Computed values

At the DFT (r2SCAN) level, FeYSi in P4/nmm (NM calculation) shows a shear modulus of 64 GPa and an elastic modulus (E) of 158 GPa.

According to DFT (r2SCAN), InCuNiMn in F4̄3m has a shear modulus of 43 GPa and an elastic modulus (E) of 116 GPa.